At the r²SCAN level, hexagonal carborundum (space group P6₃mc) (4H polytype, in shear on (11-22) along [11-2-3], other stresses relaxed) shows a bond distance r_Si–C (bond with the largest elongation, shear strain 0%) of 1.885 angstrom, a bond distance r_Si–C (bond with the largest elongation, shear strain 1.4%) of 1.891 angstrom, a bond distance r_Si–C (bond with the largest elongation, shear strain 3.5%) of 1.901 angstrom, a bond distance r_Si–C (bond with the largest elongation, shear strain 7%) of 1.920 angstrom, a bond distance r_Si–C (bond with the largest elongation, shear strain 10.5%) of 1.942 angstrom and a bond distance r_Si–C (bond with the largest elongation, shear strain 14%) of 1.967 angstrom.